Computed values

Ga-for-Sn substitution in a freestanding 1T-phase SnS$_{2}$ monolayer; rev-vdW-DF2 (remark: one charge is never the lowest in HSE06 (negative U); its spin or shape changed in this method; such values missed their lab check); donor level (0/1+) above E$_{v}$: 0.80 eV; donor ionization energy (0/1+): 0.69 eV; ε(+1/0) vs. vacuum: -6.15 eV; acceptor ionization energy (1-/0): 0.45 eV; acceptor level (1-/0) below E$_{c}$: 1.04 eV; ε(0/-1) vs. vacuum: -6.50 eV